HSE predicts that $\mathrm{Pt_{Si}}$-$\mathrm{Al_{Si}}$ in silicon (charge 0, spin 1/2, about C1 symmetry, nucleus: Si with 3 Si at 2.34 to 2.36 Å and 1 Pt at 2.35 Å, with the most spin) (remark: the isotropic part lacks core polarization) has an isotropic ²⁹Si hyperfine coupling a of -69.3 MHz and an axial ²⁹Si hyperfine coupling b (A∥ = a + 2b) of -25.6 MHz.

HSE gives $\mathrm{H_{i}}$-$\mathrm{Vac_{Si}}$ in low quartz (silica) (charge 0, spin 1/2, about C1 symmetry, nucleus: Si with 4 O at 1.59 to 1.71 Å, 2.46 Å from the atom with the most spin) (remark: the isotropic part lacks core polarization) an isotropic ²⁹Si hyperfine coupling a of 9.56 MHz and an axial ²⁹Si hyperfine coupling b (A∥ = a + 2b) of 0.62 MHz.

HSE predicts that a $\mathrm{N_{i}}$ center in beta-silicon nitride in P6$_{3}$/m (charge 0, spin 1/2, about Cs symmetry, nucleus: Si with 4 N at 1.70 to 1.71 Å, 2.81 Å from the atom with the most spin) (remark: the isotropic part lacks core polarization) has an isotropic ²⁹Si hyperfine coupling a of 18.4 MHz and an axial ²⁹Si hyperfine coupling b (A∥ = a + 2b) of 0.29 MHz.

DD-PBE0 on HSE06 geometries predicts that $\mathrm{N_{i}}$-$\mathrm{N_{C}}$ in 4H-silicon carbide (4H polytype, charge +1, spin 1/2, on the quasi-cubic site of C, about Cs symmetry, nucleus: Si with 1 N at 1.72 Å and 3 C at 1.84 to 1.90 Å, 2.51 Å from the atom with the most spin) (remark: the isotropic part lacks core polarization) has an isotropic ²⁹Si hyperfine coupling a of -71.9 MHz and an axial ²⁹Si hyperfine coupling b (A∥ = a + 2b) of -4.57 MHz.